According to PBEsol, the band of the torsion of OH bonded to Hf (mixed with the motion of the slab's own bonds; one mode per cell) at the reacting site before the step O-H* + TiCl4 → O-TiCl3* + HCl on hydroxylated monoclinic HfO2(-111), with 2.3 terminal OH and 2.3 bridging OH per nm² (1.3 nm² cell) (remark: such values missed their lab check in r2SCAN+rVV10; less sure, as it couples to atoms that were held) has a harmonic vibrational frequency of 553 cm-1.
According to r2SCAN, V_O–S_O in zinc(II) oxide (ZnO) (net spin 0 μB at charge +2 and 1 μB at charge +1, in a metastable form at charge +1) (remark: one charge is never the lowest (negative U); such values missed their lab check) has a reorganization energy in charge state +2, from the optimized geometry of charge state +1 of 1.15 eV, a dimensionless Huang–Rhys coupling constant S for the defect relaxing in charge state +2 from its charge +1 geometry of 78, a ħΩ (charge +2, +2/+1 configuration coordinate) of 13 meV and a ħΩ (charge +1, +2/+1 configuration coordinate) of 13 meV.
At the RPBE//rev-vdW-DF2 level, Hf(HI)NI3 adsorbed on Hf/N-terminated HfN(100) (remark: the same calculation in rev-vdW-DF2 missed its lab check) shows a formation energy w.r.t. Hf(s) + HI(g) + NH3(g) + H2(g) of -6.60 eV.
According to LAK ΔSCF on r²SCAN geometries, the O atom (of those within 4 Å) whose 1s level changes most at an O vacancy holding one H (charge -1; with two electrons trapped on metals) in amorphous multicomponent oxide with In, Ga and Zn cations in a mole ratio of 2:1:1 (remark: not checked against measurements; a learned potential made the glass; without the cell's charged background, about 0.2 eV higher per unit of positive charge; most sites may ionize in a larger cell; some sites aren't minima in HSE06; some sites include a lasting rearrangement of the glass; most sites are probably less stable than at charge +1) has an O 1s core-level binding energy shift relative to the O average in the defect-free film, averaged over the 3 sites bonded to 3 In and 1 Zn of -0.37 eV and an average O 1s binding energy shift of the 5 O atoms coordinated by 1 In, 1 Ga and 1 Zn, with respect to the O average in the defect-free film of -0.34 eV.